First-principles data

mBJ predicts that ScBi2AlO6 [R-3] (remark: doubtful) has a harmonic average of the effective mass of holes over crystal directions of 1.628 m_0.
optB88-vdW gives CdSn2CuO4 [#99] a calculated band gap Eg of 0.00 eV.